Calculated properties

DFT (PBEsol) gives NiAl2 [Immm] a volume of 13.1 Å³/atom. r2SCAN meta-GGA predicts that Cr2CoGaO6 [R3] (remark: doubtful: the cell isn't fully relaxed) has a formation energy from the elements of -1.95 eV/atom. r2SCAN meta-GGA gives a (001)-oriented surface of alpha-PbCl2-type manganese(II) fluoride (10.3 Å film) (remark: not the ground state) a largest atomic spin magnetic moment of 4.414 μB. r2SCAN+rVV10 predicts that CdI2-type silicon disulfide has an electron effective mass of 0.38 m₀. N12 gives a lead atom occupying a gallium lattice site (site 3 of 5) in Ga5AlP4As2 [Pm] (20% Pb) a calculated largest gap near EF of 0.280 eV and a calculated highest occupied to lowest unoccupied eigenvalue gap of 0.000 eV. r2SCAN+D3(BJ) gives neutral interstitial niobium in NbW3S7Te [P3m1] (36-atom cell) a displacement d_max of the most displaced host atom of 1.475 Å. DFT-LDA predicts that the (110) surface of Sc4FeGa3 [P4/mmm] (11.3 Å film) has a calculated band gap of 0.00 eV. r2SCAN meta-GGA gives HfZrMoSi2 [Cmmm] a density of 8.311 g/cc, an average nearest-neighbor distance of 2.552 Å, a lattice parameter a of 9.440 Å, a lattice constant b of 9.464 Å, a unit-cell edge length c of 3.773 Å and an average distance from Hf to its 6 nearest neighbors of 2.734 Å. HSEsol+SOC predicts that a (110)-oriented surface of Nb5In [P4/mmm] (7.2 Å film) has an electronic density of states near the Fermi level (within about 0.2 eV) of 1.020 states/eV per atom. r2SCAN meta-GGA gives RbMnI3 [P-1] a largest atomic spin magnetic moment of 4.217 μB. TM predicts that TaV2Ru [F-43m] has an electronic density of states near the Fermi level (within about 0.2 eV) of 0.664 states/eV per atom and an average Fermi velocity of 4.265 10⁵ m/s. r2SCAN meta-GGA predicts that a neutral Cd-on-Te antisite (next to 3 Cd and 3 Pb) in Pb2CdSnTe4 [R3m] (32-atom cell) has an avg. 1NN radial relaxation around the defect (+ outward, − inward) of -0.016 Å and a displacement d_max of the most displaced host atom of 0.283 Å. r2SCAN meta-GGA predicts that a neutral vacant copper site (site 1 of 2) in SrCu3O4 [P4/mmm] (32-atom cell) has an electronic density of states near the Fermi level (within about 0.4 eV) of 0.285 states/eV per atom, a spin polarization around the Fermi energy of 9.93 % and a largest atomic spin magnetic moment of 0.482 μB. r2SCAN meta-GGA gives ScAgGa [P63/mmc] a calculated band gap of 0.00 eV. r2SCAN meta-GGA gives a neutral potassium-on-gold antisite defect in RbKAuSb [Ama2] (32-atom cell, from the pure elements) an energy of formation of 1.00 eV. DFT (PBEsol) gives a (10-10) film of YZn2Ga (about 7 Å thick (on the ordered crystal's own axes), with Gd for the outermost Y) a calculated band gap of 0.00 eV.